Simulation summary

r²SCAN predicts that a Zn atom (bonded to 4 O; 2.56 Å from the defect) at an O vacancy holding two H (charge 0; as two H on metals; the missing O was bonded to 1 Ga and 2 Zn; nearest metals Zn at 1.7 Å, Ga at 2.2 Å, Zn at 2.6 Å, Zn at 3.3 Å and Ga at 3.7 Å) in InGaZnO4 (amorphous, low density, 5.53 g/cm³) (remark: not checked against measurements; a learned potential made the glass; includes a lasting rearrangement of the glass; with the core hole its sign may differ) has an initial-state chemical shift of the Zn 1s binding energy from its mean in the defect-free film of 0.11 eV and an initial-state Zn 1s core-level binding energy shift relative to the same atom in the defect-free structure of 0.48 eV.

ωB97X-D3(BJ) gives gaseous CH2tBu (name: neopentyl radical) a smallest carbon-carbon bond distance of 1.503 angstrom, a greatest internuclear distance between two C atoms bonded to each other of 1.547 angstrom, a r_min(C–H bond) of 1.095 angstrom and a longest C–H bond length of 1.103 angstrom.

PBE0-D3(BJ)/SMD//B3LYP-D4 gives the aqueous cleavage of the Ge-Si bond of Ge(OSiH3)2(SiH3)-SiH3 (a cluster model of SiGe under its native oxide) by F⁻ (3 further explicit waters, etchant at 1 mol/L, associative path) (remark: this method missed its lab check; the change with temperature is unreliable; B3LYP-D4 and ωB97M-V disagree, so the saddle may be misplaced; ωB97M-V's barriers for Ge and SiGe are far above those from measured etch rates) a log10 of the pseudo-first-order Eyring rate constant per bond in s⁻¹ at 80 °C and 1 mol/L etchant of -9.5.

LAK on r2SCAN geometries gives an O atom (bonded to 3 In and 1 Zn; 3.72 Å from the defect) at interstitial H (charge +1; as a hydroxyl; nearest metals Ga at 2.4 Å, In at 2.6 Å, In at 2.7 Å, In at 2.8 Å and In at 3.1 Å) in amorphous multicomponent oxide with In, Ga and Zn cations in a mole ratio of 2:1:3 (remark: such values missed their lab check; a learned potential made the glass) a ¹⁷O NMR quadrupolar coupling parameter C_Q of 1.91 MHz.

HSE06 ΔSCF on r2SCAN+rVV10 geometries predicts that a Si atom (bonded to 3 C and Cl) of intact adsorbed SiMe3Cl on bare MgO(100) (coverage 0.71 per nm²) (remark: not checked against measurements; at best metastable, as a reacted form is lower) has a Si 2p3/2 core-level shift with respect to Si bound to 3 C and Cl in gaseous trimethylchlorosilane of -0.45 eV.

rev-vdW-DF2 gives solid Ga(C5H10NOS)(Et)2 (C5H10NOS has SMILES CCN(CC)C(=O)[S-]) (molecular crystal, space group P21/c, 4 formula units per primitive cell, hypothetical packing copied from the In analogue) a density of 1.485 g cm⁻³ and a length of the unique-axis lattice vector of 8.058 angstrom.

rev-vdW-DF2 predicts that the surface reaction MoO(OH)I2(ads) + H(ads) → MoOI2(ads) + H2O(ads) on Mo(111) (remark: this method missed its lab check; the barrier may be far too high, as the path may not begin at the reactant's lowest pose; probably too high; only an estimate, as no saddle converged) has an energy barrier measured from the isolated adsorbed reactants of 2.48 eV.

HSE06 gives the C_Si–N_O pair in low quartz (SiO2) (charge 0, spin 1/2, about C1 symmetry, nucleus: Si with 3 O at 1.61 to 1.62 Å and 1 N at 1.74 Å, 1.74 Å from the atom with the most spin) (remark: the isotropic part lacks core polarization) a ²⁹Si isotropic hf coupling (A_xx + A_yy + A_zz)/3 of 40.2 MHz and an anisotropic ²⁹Si hyperfine constant b (A∥ = a + 2b) of -0.98 MHz.

rev-vdW-DF2 predicts that Ru(10-11) slab with adsorbed cyclo[C(C(C)2)CCC(CH3)(O)CHCH] (remark: this method missed its lab check) has a formation energy referenced to gas-phase CH4, H2O and H2 of 10.31 eV.

HSE06-D3//r2SCAN+rVV10 predicts that Fe(CO)5 adsorbed on hydroxylated α-Al2O3(0001), with 15.3 bridging OH per nm² (coverage 0.73 per nm², intact) (remark: not checked against measurements) has an adsorption energy (negative if bound) of -0.73 eV.

r2SCAN ΔSCF on r2SCAN+rVV10 geometries gives a C atom (bonded to 2 H, N and C; one of 4 alike) of gaseous tetrakis(ethylmethylamido)zirconium (Zr(NEtMe)4) (isolated molecule) (remark: its lab check passed, but lacked some of these elements) a C 1s BE (vs. E_vac, one-point calibration to experiment) of 290.78 eV, a C 1s XPS peak shift in binding energy, referenced to C with 4 bonded H neighbours in CH4 vapour of -0.06 eV, a ΔBE_initial(C 1s) vs. C bonded to 4 H in CH4(g) of 1.07 eV and a final-state term of ΔBE(C 1s) vs. gas-phase CH4 (reference C bonded to 4 H) of -1.13 eV.

PBEsol ΔSCF on r2SCAN+rVV10 geometries predicts that an F atom (bonded to C) of intact adsorbed CF3COOH on bare TiN(100) (coverage 0.86 per nm²) (remark: its lab check passed, but had no case like this; at best metastable, as a reacted form is lower; the hole is probably overscreened in this small cell) has a binding energy of the F 1s photoemission line (zero at the Fermi level, calibrated using one measured line) of 689.39 eV.